Computed values

ZnO, doped with 10^15 cm⁻³ Li, grown at 1300 °C with anion share 1 and 10^−0.3 bar of hydrogen, annealed at 430 °C | VASP (PBEsol) (remark: hydrogen from H2 or its compound with the anion, whichever gives it the lower chemical potential) | Fermi level at 300 K 0.206 eV | acceptor energy level 0.234 eV | log₁₀ of the solubility C_sol in cm⁻³ 21.48 | thermodynamic supersaturation -2.57 eV
cubic GaN crystal with 10^18 magnesium atoms per cubic centimeter, grown at a temperature of 1350 °C and an anion share of 1 | Our DFT code (r2SCAN) | Fermi level at 300 K 0.136 eV
GeO2 doped to 10^15 cm⁻³ with gallium, grown at 1300 °C in 10^0 bar of hydrogen with the anion chemical potential a fraction 1 of the way from the anion-poor to the anion-rich limit, and subsequently annealed at 1000 °C | Our DFT code (r2SCAN) (remark: hydrogen from H2 or its compound with the anion, whichever gives it the lower chemical potential) | Fermi level at 300 K 0.275 eV | acceptor energy level 0.112 eV | log₁₀ of the solubility C_sol in cm⁻³ 20.78 | thermodynamic supersaturation -2.80 eV